Computed values

compound, symmetry, case, method, result, experimental value
PtCuAl3, "P3m1, trigonal", "Ag dopant on a Pt site, +2% biaxial strain in the (0001) plane, 1/9 doping", GGA-PBE, a-axis lattice constant 4.325 Å; c-axis lattice parameter 5.047 Å; ⟨d⟩ from the doped site to its 11 NNs 2.746 Å; ΔV_atom/V_atom 0.219 %, -
SnPtSSe3, "P3m1, trigonal", "Sb dopant on a S site, 1/4 substitution", PBE+D3(BJ), a-axis lattice constant 3.816 Å; c-axis lattice parameter 10.46 Å; ⟨d⟩ from the doped site to its 3 NNs 2.866 Å; ΔV_atom/V_atom 0.499 %, -
scheelite zirconium germanate, -, "Ga dopant on a Ge site, 1/4 substitution", GGA-PBEsol, a-axis lattice constant 4.895 Å; c-axis lattice parameter 10.51 Å; ⟨d⟩ from the doped site to its 4 NNs 1.860 Å; ΔV_atom/V_atom 0.855 %, -
HfWN2, "P-6m2, hexagonal", -, GGA-PBE, a-axis lattice constant 2.947 Å; c-axis lattice parameter 5.900 Å, -
CuRh2S4, "I41/amd, tetragonal", "Ga dopant on a Cu site, 1/4 substitution", GGA-PBEsol, a-axis lattice constant 6.908 Å; c-axis lattice parameter 9.782 Å; ⟨d⟩ from the doped site to its 4 NNs 2.327 Å; ΔV_atom/V_atom 1.644 %, -
Co3NiSi8, "Pmmm, orthorhombic", "Ge dopant on a Si site (next to 4 Co), 1/16 substitution", GGA-PBE, a-axis lattice constant 3.821 Å; b 5.392 Å; c-axis lattice parameter 7.593 Å; ⟨d⟩ from the doped site to its 4 NNs 2.374 Å; ΔV_atom/V_atom 1.011 %, -
Pt3Hg, "Pm-3m, cubic", -, r2SCAN meta-GGA, a-axis lattice constant 4.040 Å; mass per unit volume 19.80 g cm⁻³; average nearest-neighbor distance ⟨d_NN⟩ 2.856 Å; shortest interatomic contact 2.856 Å, -
TaInS2, P3m1, -, GGA-PBEsol, a-axis lattice constant 3.272 Å; c-axis lattice parameter 8.718 Å, -
GeSb2Se4, "R-3m, rhombohedral", -, GGA-PBEsol, a-axis lattice constant 3.852 Å; c-axis lattice parameter 38.28 Å, -
wurtzite cadmium sulfide, "P63mc, hexagonal", "Al dopant on a Cd site, -0.8% biaxial strain in the (0001) plane, 1/18 doping", GGA-PBE, a-axis lattice constant 4.167 Å; c-axis lattice parameter 6.876 Å; ⟨d⟩ from the doped site to its 4 NNs 2.313 Å; ΔV_atom/V_atom -0.106 %, -
RbO3Cl, R3m, -, GGA-PBE, a-axis lattice constant 6.067 Å; c-axis lattice parameter 9.215 Å, "a = 6.09, c = 8.13 Å (G0_7 type)"
2H-TaS2, P63/mmc, -, PBE+D3(BJ), a-axis lattice constant 3.301 Å; c-axis lattice parameter 12.03 Å; mass per unit volume 7.171 g cm⁻³; average nearest-neighbor distance ⟨d_NN⟩ 2.467 Å; average interlayer spacing 6.015 Å, "a = 3.34 Å (2H), density 6.86 g/cm³ (hexagonal)"
TaNbSe2Te2, "P-6m2, hexagonal", "vanadium dopant on a Nb site, 1/4 substitution", PBE+D3(BJ), a-axis lattice constant 3.504 Å; c-axis lattice parameter 13.05 Å; ⟨d⟩ from the doped site to its 6 NNs 2.557 Å; ΔV_atom/V_atom -0.734 %, -
Ta2W2Se5Te3, "P3m1, trigonal", -, PBE+D3(BJ), a-axis lattice constant 3.408 Å; c-axis lattice parameter 26.30 Å, -
Ge7Si5, "Cm, monoclinic", "P dopant on a Si site (site 1 of 5), 6.67% P doping", GGA-PBE, a-axis lattice constant 17.36 Å; b 3.984 Å; c-axis lattice parameter 8.000 Å; ⟨d⟩ from the doped site to its 4 NNs 2.423 Å; ΔV_atom/V_atom 0.172 %, -
sulvanite-type Cu3TaS4, P-43m, "Cl substituting for S, 25% Cl", GGA-PBEsol, a-axis lattice constant 5.451 Å; ⟨d⟩ from the doped site to its 4 NNs 2.794 Å; ΔV_atom/V_atom 0.631 %, -
chromium trioxide (CrO3), "Ama2, orthorhombic", "N dopant on an O site (site 3 of 3), 1/24 substitution", r2SCAN+rVV10, a-axis lattice constant 5.707 Å; b 8.269 Å; c-axis lattice parameter 4.699 Å; ⟨d⟩ from the doped site to its 2 NNs 1.774 Å; ΔV_atom/V_atom 0.938 %, -
tantalum (Ta), -, "(110)-oriented film, thickness t ≈ 14 Å", GGA-PBEsol, a-axis lattice constant 3.281 Å; b 4.640 Å; average nearest-neighbor distance ⟨d_NN⟩ 2.794 Å; separation of the outermost nuclei along the surface normal 11.43 Å, -
IrCoAl2, "Fm-3m, cubic", -, GGA-PBEsol, a-axis lattice constant 5.840 Å; mass per unit volume 10.17 g cm⁻³; average nearest-neighbor distance ⟨d_NN⟩ 2.529 Å; shortest interatomic contact 2.529 Å, -
TiSTe, -, "freestanding sheet, +1% in-plane biaxial strain", GGA-PBE, a-axis lattice constant 3.630 Å; separation of the outermost nuclei along the surface normal 3.076 Å, -
Ta6Ni16Si7, Fm-3m, "Ge substituting for Si (site 1 of 2), 1 in 7", GGA-PBEsol, a-axis lattice constant 11.15 Å; ⟨d⟩ from the doped site to its 8 NNs 2.286 Å; ΔV_atom/V_atom 0.772 %, -
SnGe7Si4, "P3m1, trigonal", "P dopant on a Si site (next to 1 Si and 3 Sn), 6.25% P doping", r2SCAN meta-GGA, a-axis lattice constant 3.998 Å; c-axis lattice parameter 19.73 Å; ⟨d⟩ from the doped site to its 4 NNs 2.499 Å; ΔV_atom/V_atom 0.135 %, -
selenium (Se), "Pm-3m, cubic", "substitutional I dopant, 1/64 substitution", r2SCAN meta-GGA, a-axis lattice constant 2.828 Å; ⟨d⟩ from the doped site to its 6 NNs 3.044 Å; ΔV_atom/V_atom 1.466 %, -
GaAl2P3, "Imm2, orthorhombic", "As dopant on a P site (next to 2 Al and 2 Ga), 1/15 substitution", GGA-PBEsol, a-axis lattice constant 3.871 Å; b 11.62 Å; c-axis lattice parameter 5.473 Å; ⟨d⟩ from the doped site to its 4 NNs 2.434 Å; ΔV_atom/V_atom 0.769 %, -